First-principles data

Crystal	Space group	Case	Functional	Remark	Result
MnNb₂Ge	#40	-	HSE06 hybrid DFT	doubtful: a missing or small moment may come from starting with too little spin, or none	K_0 209 GPa
(1 1 0)-oriented Zr₂NbCN₂ surface	#139	thickness t = 9.0 Å	r2SCAN+rVV10	-	γ_surf 1.91 J/m2
BaAuIn₂Ge	#107	neutral Au vacancy, 25-atom supercell, referenced to the pure elements	HSE06 hybrid DFT	doubtful: it includes the strain energy of another functional's geometry	E_f 1.52 eV
(112̄0)-oriented Ni₂In₃ surface	#164	thickness t = 6.5 Å	r2SCAN+rVV10	-	theoretical bandgap 0.00 eV
SiBi₃O₇	#173	-	HISS	-	density of electronic states g(E) within roughly 0.4 eV on either side of the Fermi level 0.318 states/eV per atom
KCaCl₃	#63	Na dopant on a Ca site, substitution level 1/6	r2SCAN meta-GGA	-	substitutional energy 5.21 eV
(1 0 1)-oriented body-centered tetragonal Sn surface	#139	thickness t = 15.4 Å	WC	-	density of electronic states g(E) within roughly 0.2 eV on either side of the Fermi level 0.606 states/eV per atom
Ba₃Sr	#187	La dopant on a Ba site (next to 12 Ba), substitution level 1/27	r2SCAN+SOC	doubtful: it includes the strain energy of another functional's geometry	substitutional energy 0.66 eV
(1 0 1)-oriented Sr₂Cu₆As₅ surface	#139	thickness t = 8.2 Å	rev-vdW-DF2	doubtful: it includes the strain energy of another functional's geometry	γ_surf 0.76 J/m2
La₂Rh₃ZnSi₄	#115	Co dopant on a Rh site (5-fold site), substitution level 1/12	r2SCAN meta-GGA	-	lattice constant a 4.216 Å; lattice parameter c 9.948 Å; mean dopant-site bond length (CN = 5) 2.284 Å; relative variation of the volume per atom -0.851 %
Nb₄Mn₅Al	#123	-	HSE06 hybrid DFT	-	theoretical bandgap 0.00 eV
Mg₂Ge₂PSb₃	#5	-	PET-OMat-S (machine-learned potential)	-	G_Hill 20.36 GPa; Hill-averaged Young's modulus 52.74 GPa; highest Γ-point phonon frequency of the simulation cell 333.5 cm^-1; ν_VRH 0.295; longitudinal wave speed c_L in a polycrystal 4.114 km s⁻¹; v_t (polycrystal) 2.218 km s⁻¹
Ru2CoAl3	P4/mmm	neutral Al vacancy (8-fold site), 24-atom cell, from the pure elements	r2SCAN meta-GGA	-	E_f 4.70 eV
Mg₂AlNb₆C₃	#8	-	r2SCAN+SOC	-	formation enthalpy -0.45 eV per atom
(0 0 1)-oriented Sr₈N₄O surface	#216	thickness t = 10.8 Å	vdW-DF-cx	-	work function 0.97 eV
PtNi₇Ge₈	#8	Ag dopant on a Ni site (site 4 of 5), substitution level 1/14	GGA-PBEsol	-	density of electronic states g(E) within roughly 0.4 eV on either side of the Fermi level 0.335 states/eV per atom
NbW₃S₃Se₅	#6	neutral Nb self-interstitial, 24-atom supercell, referenced to the pure elements	r2SCAN+SOC	doubtful: it includes the strain energy of another functional's geometry	E_f 1.08 eV
(0 0 1)-oriented Pt₄Sn surface	#74	thickness t = 22.0 Å	rMS-RPBEl	doubtful: it includes the strain energy of another functional's geometry	γ_surf 1.70 J/m2
(0 0 1)-oriented Y₄RhNi surface	#15	thickness t = 5.0 Å	r2SCAN meta-GGA	-	mean nearest-neighbour distance 2.625 Å; slab thickness between the outermost nuclei 3.766 Å; minimum nearest-neighbour distance 2.578 Å
CrAlF₆	#163	Zn dopant on an Al site, substitution level 1/6	r2SCAN+rVV10	-	net spin magnetisation per cell 17 μ_B; largest local spin magnetic moment μ_spin 2.378 μ_B
Ti₃Ir₄In	#123	-	optB88-vdW	-	density of electronic states g(E) within roughly 0.4 eV on either side of the Fermi level 0.687 states/eV per atom
(1 0 0)-oriented Li₄CuNCl₂ surface	#71	thickness t = 9.0 Å	r2SCAN meta-GGA	-	mean nearest-neighbour distance 2.057 Å; slab thickness between the outermost nuclei 7.204 Å; minimum nearest-neighbour distance 1.768 Å
TiRhP	#157	neutral Ti antisite on the Rh site, 27-atom simulation cell	HSE06 hybrid DFT	-	density of electronic states g(E) within roughly 0.4 eV on either side of the Fermi level 0.440 states/eV per atom
(1 0 0)-oriented Cs₄Cl₃Br surface	#139	thickness t = 10.5 Å	HLE17	-	CBM depth below vacuum 1.20 eV
MgPt₂Zn₂Ga₂	#166	-	r2SCAN+D3(BJ)-ATM	-	density of electronic states g(E) within roughly 0.2 eV on either side of the Fermi level 0.220 states/eV per atom
WAlO4	Pmmm	-	DFT-LDA	-	density of electronic states g(E) within roughly 0.4 eV on either side of the Fermi level 0.208 states/eV per atom
SrAg₃Ga₉	#2	-	r2SCAN meta-GGA	-	density of electronic states g(E) within roughly 0.4 eV on either side of the Fermi level 0.320 states/eV per atom
MgCd5S2Te4	Cm	neutral Mg interstitial, 24-atom cell, from the pure elements	SCAN+rVV10	doubtful: it includes the strain energy of another functional's geometry	E_f 0.56 eV
MgCu₂In	#194	Ni dopant on a Cu site, substitution level 1/12	optB88-vdW	doubtful: it includes the strain energy of another functional's geometry	substitutional energy -0.19 eV
Sc₂FeAl₄Ge₂	#139	-	r2SCAN meta-GGA	-	density of electronic states g(E) within roughly 0.2 eV on either side of the Fermi level 0.425 states/eV per atom
Sc3NiAl3Si2	-	(10-10) film, about 11 Å thick (on the ordered crystal's own axes), with Ti for the outermost Sc	HSE06 hybrid DFT	-	theoretical bandgap 0.00 eV
MgCoF₅	#15	neutral F vacancy (site 3 of 3), 28-atom simulation cell	r2SCAN meta-GGA	not the ground state	mean radial shift ⟨Δr⟩ of the defect's first neighbours (negative if inward) 0.201 Å; largest host-atom relaxation distance 0.697 Å